Computed values

1. cubic NaCl(100) on top of orthorhombic Ag2SO4(011), coincidence cell 2: r2SCAN+rVV10 work of separation (WoS) 0.476 J m⁻², shortest distance across the interface 2.32 Å, interfacial dipole -0.583 eV
2. cubic ScS(100) on top of hexagonal V2GaC(0001): r2SCAN+rVV10 work of separation (WoS) 2.60 J m⁻², shortest distance across the interface 2.41 Å, work function difference (ScS minus V2GaC) -2.11 eV
3. P-3m1 NiTe2(0001) on P42/mnm SnO2(110), fit 3: r2SCAN+rVV10 (remark: this method failed a lab check: work of separation) work of separation (WoS) 0.699 J m⁻²
4. cubic Ta(110) on top of rhombohedral GeTe(11-20): r2SCAN+rVV10 (remark: this method failed a lab check: work of separation) work of separation (WoS) 2.78 J m⁻²
5. Fm-3m Cu(110) on P-62m Pt2Ge(10-10): r2SCAN+rVV10 work of separation (WoS) 3.18 J m⁻², shortest distance across the interface 2.29 Å, work function difference (Cu minus Pt2Ge) -0.548 eV
6. hexagonal Zr(10-11) on top of cubic V(110): r2SCAN+rVV10 work of separation (WoS) 4.04 J m⁻², shortest distance across the interface 2.57 Å, work function difference (Zr minus V) -1.08 eV
7. monoclinic Gd3BiO3(100) on top of cubic GaP(100): r2SCAN+rVV10 work of separation (WoS) 1.09 J m⁻², shortest distance across the interface 1.90 Å, interfacial dipole -0.986 eV
8. Be(0001)–La2O3(0001) (A-type sesquioxide type) interface: r2SCAN+rVV10 (remark: this method failed a lab check: a work of adhesion's change between two substrates) interfacial cleavage energy 1.28 J m⁻², work of adhesion (limited to the metal's work of cohesion) 1.28 J m⁻², wetting angle θ 111 °
9. cubic MgTe2(100) on top of rhombohedral Bi2Se3(0001): r2SCAN+rVV10 work of separation (WoS) 0.221 J m⁻², shortest distance across the interface 3.28 Å, interfacial dipole -0.0551 eV
10. Fd-3m LaNi2(111) on F-43m AlSb(100), fit 4: r2SCAN+rVV10 (remark: this method failed a lab check: work of separation) work of separation (WoS) 2.35 J m⁻²
11. cubic CaF2(111) on top of rhombohedral CaCO3(0001): r2SCAN+rVV10 work of separation (WoS) 0.721 J m⁻², shortest distance across the interface 2.23 Å, interfacial dipole -0.0621 eV
12. cubic CdF2(111) on top of orthorhombic InVO4(010): r2SCAN+rVV10 work of separation (WoS) 1.35 J m⁻², shortest distance across the interface 2.04 Å, interfacial dipole -1.88 eV
13. trigonal La2O3(01-11) on top of orthorhombic BiGaO3(001): r2SCAN+rVV10 work of separation (WoS) 1.10 J m⁻², shortest distance across the interface 1.87 Å, interfacial dipole -1.75 eV
14. Pnma YScO3(100) on Pm-3m SrTiO3(110): r2SCAN+rVV10 work of separation (WoS) 2.82 J m⁻², shortest distance across the interface 1.98 Å, interfacial dipole -0.283 eV
15. Pmmn CuTe(001) on C2/m TaTe2(20-1): r2SCAN+rVV10 work of separation (WoS) 0.324 J m⁻², shortest distance across the interface 3.80 Å, work function difference (CuTe minus TaTe2) -0.247 eV
16. cubic Pt(110) on top of cubic MgAu(110): r2SCAN+rVV10 work of separation (WoS) 3.38 J m⁻², shortest distance across the interface 2.52 Å, work function difference (Pt minus MgAu) 1.25 eV